Simulation summary

TlIn3O3(OH)5F (Pmn21) / HSE06+D3 / volume per atom 10.4 A^3/atom
NiAs-type LaI, face: (0 0 1) / r²SCAN+rVV10 / average surface energy γ$_{avg}$ of the Wulff particle 0.67 J m-2 / Wulff area ratio A$_{hkl}$/A$_{total}$ for the dominant form 51 % / particle flatness (Wulff model) 1 / elongation of the equilibrium crystal shape 1 / sphericity of the Wulff shape 0.95 / formation energy of a 5-nanometer particle -1.121 eV atom⁻¹
Gd2Mn2O7 (Fd-3m), (111) surface / r2SCAN (remark: may be polar) / surface energy 1.33 J m-2
Ta5Se2 (I4/mmm) / optB86b-vdW / elongation of the equilibrium crystal shape 1 / particle flatness (Wulff model) 6.29 / Wulff area ratio A$_{hkl}$/A$_{total}$ for the dominant form 76 % / average surface energy γ$_{avg}$ of the Wulff particle 0.64 J m-2 / formation energy of a 5-nanometer particle -0.234 eV atom⁻¹ / sphericity of the Wulff shape 0.56
BaRu$_{2}$Sb$_{2}$ (barium ruthenium antimonide) (I4/mmm, no. 139) / r²SCAN+rVV10 / density of states at the Fermi level 0.318 per eV per atom
BiMg3Al5Te9 (P1) / r2SCAN / formation energy -0.64 eV atom⁻¹
CuSbS (Pnma, no. 62) / r2SCAN / volume per atom 22.5 A^3/atom
RbHfAsS (Pmmn) / r2SCAN / bulk modulus K 33 GPa
Cd(NH$_{3}$)$_{4}$C$_{2}$O$_{4}$ (P$\bar{1}$, no. 2) / r²SCAN+rVV10 / volume per atom 8.8 A^3/atom
Sr8Bi3SbO18 (P-1) / r2SCAN / total magnetic moment per atom 0.00 μB/atom
BeInSiN$_{3}$ (Cc, no. 9) / r2SCAN / mass per unit volume 5.23 g cm⁻³ / energy relative to the most stable decomposition products 62 meV/atom / cohesive energy 5.11 eV atom⁻¹
tetragonal MoZnGa2Al12Sb16 (I-42m) / r²SCAN+rVV10 / mass per unit volume 4.59 g cm⁻³ / energy relative to the most stable decomposition products 85 meV/atom / cohesive energy 3.35 eV atom⁻¹
LiMgZnGaTe$_{4}$ (I$\bar{4}$, no. 82), (110) facet / r²SCAN+rVV10 / surface energy 0.69 J m-2
TlGaSe$_{2}$ (thallium gallium selenide) (I4/mcm, no. 140) / r²SCAN+rVV10 / total magnetic moment per atom 0.00 μB/atom
BeWO$_{4}$ (beryllium tungsten oxide) (F$\bar{4}$3m, no. 216), neutral W vacancy / r2SCAN / total magnetic moment change ΔM upon vacancy formation 0.00 μ_B
intermetallic HfV$_{26}$ (Im$\bar{3}$m, no. 229) / r2SCAN / total magnetic moment per atom 0.00 μB/atom